DFT results

## slab model of the monoclinic ZrO2 (-111) surface (P21/c, free-standing, 6 cation layers), bare, doped with 1 Ge for Zr per 44 Å² cell, dopants in the outermost cation layer
r2SCAN on r2SCAN+rVV10 geometries results
remark: not checked against measurements
reaction energy for Ge doping that consumes rutile GeO2 and yields monoclinic ZrO2: 0.542 eV per Ge
doping-induced change in the vacuum level difference (dopant-side surface minus opposite surface): -0.13 eV